r2SCAN predicts that θ-CuAl2(001) (Al-terminated)/α-quartz SiO2(0001) (O-terminated) CSL interface with Ru in place of Al (substituting for Al 3.4 Å from the interface plane, one solute atom per 1.08 nm², matched at 3:5 surface cells, rotated by 15°, SiO2 strained by 3.5% and -0.4%) (remark: not checked against measurements; an idealized interface, with no sites tried inside the SiO2; the partner has distorted; a lower, rearranged form isn't counted; may depend strongly on the coverage) has an E_seg relative to a substitutional site in bulk CuAl2 (negative if bound) of -0.29 eV.
r2SCAN gives substitutional Ag on the Cu sublattice at the Σ5 (310)/[001] STGB in θ-CuAl2 (substituting for Cu 2.0 Å from the boundary plane, one solute atom per 0.91 nm²) (remark: not checked against measurements) an E_seg relative to a substitutional site in bulk CuAl2 (negative if bound) of -0.06 eV.
r2SCAN predicts that Ti on the Al site at the CSL interface between Al-terminated θ-CuAl2(001) and TiN(001) (substituting for Al 1.0 Å from the interface plane, one solute atom per 0.72 nm², matched at 1:4 surface cells, rotated by 0°, TiN strained by 0.3% and 0.3%) (remark: not checked against measurements; an idealized interface, with no sites tried inside the TiN) has an E_seg relative to a substitutional site in bulk CuAl2 (negative if bound) of -0.04 eV.
PBEsol predicts that Mn_Al at the coincidence-site-lattice interface between Al-terminated θ-CuAl2(001) and N-terminated WC-type TaN(0001) (one solute atom per 1.08 nm², matched at 3:15 surface cells, rotated by 15°, TaN strained by 0.1% and -3.7%) (remark: not checked against measurements; an idealized interface, with no sites tried inside the TaN) has an E_seg at the most stable segregation site, relative to a substitutional site in bulk CuAl2 (negative if bound) of -0.81 eV.